Simulation summary

1. orthorhombic Cs2HgClBr3 (100) (space group Immm, orthorhombic), 8.2 Å film: GGA-PBEsol CBM depth below vacuum 3.87 eV
2. FeRuCo4Ga8 (space group P4/mmm): BEEF-vdW (remark: doubtful: it includes the strain energy of another functional's geometry) E_form -0.20 eV per atom
3. monoclinic TaPtSe3Te (space group Cm, monoclinic), two-dimensional (2D) nanosheet, 1 layer: r2SCAN+D3(BJ) energy of cleavage 0.42 J/m^2
4. monoclinic Ga6NP2As3 (space group C2, monoclinic), neutral missing arsenic atom (VAs) (site 3 of 3), 36-atom cell: r²SCAN avg. 1NN radial relaxation around the defect (+ outward, − inward) -0.149 Å, maximum change in position of a host atom 0.303 Å